DFT results

Crystal & Space group & Theory & V/N [A^3/atom] \\
\hline
PrICl2 & P21/m & r²SCAN+rVV10 & 28.9 \\
monoclinic K$_{2}$Dy(CO$_{3}$)(PO$_{4}$) & P2$_{1}$/m, no. 11 & r²SCAN & 16.6 \\
tetragonal LaCoGa$_{6}$ & P4/mmm, no. 123 & r²SCAN & 17.9 \\
Cs2RuBr6 & I4/mmm & r²SCAN+rVV10 & 32.9 \\
orthorhombic Sc$_{2}$Zr$_{5}$Al & Amm2, no. 38 & r²SCAN & 22.6 \\
orthorhombic ScTaAl$_{2}$ & Pmmm, no. 47 & r²SCAN & 17.7 \\
CaZr2Ir2 & I4/mmm & r²SCAN & 22.4 \\
Mn4AuS8 & F-43m & r²SCAN & 18.9 \\
tetragonal CsCmTe$_{4}$ & P4/nbm, no. 125 & r²SCAN+rVV10 & 37.5 \\
triclinic SbPO$_{2}$F$_{6}$ & P$\bar{1}$, no. 2 & r²SCAN+rVV10 & 13.6 \\
trigonal RbSrPuCl$_{6}$ & P$\bar{3}$1c, no. 163 & r²SCAN+U & 36.3 \\
tetragonal Co$_{4}$Zn$_{3}$ & I4/mmm, no. 139 & r²SCAN & 11.9 \\